[r2SCAN + T-matrix and Boltzmann transport] GaN (gallium nitride), Li-for-Ga substitution, -2 charge state, excluding phonon scattering by free carriers, isotropic average (remark: this method missed its lab check on dopants that give free carriers; the defect's scattering is probably a little low): defect concentration nd that lowers κL by 10% at 300 K = 8.8e+18 cm^-3, defect concentration nd that lowers κL by 50% at 300 K = 1.3e+20 cm^-3
[HSE06 (partly with r2SCAN force constants) + T-matrix and Boltzmann transport] 4H-silicon carbide, Y-for-C substitution, 4H phase, Y displaced from the quasi-cubic C site into an interstitial-vacancy-like geometry, +3 charge state, without phonon-electron scattering, isotropic average (remark: the same calculation in r2SCAN missed its lab check on dopants that give free carriers; the defect's scattering is probably a little low; from a small supercell, whose images affect the defect strongly): defect concentration nd that lowers κL by 10% at 300 K = 1e+18 cm^-3, defect concentration nd that lowers κL by 50% at 300 K = 2.1e+19 cm^-3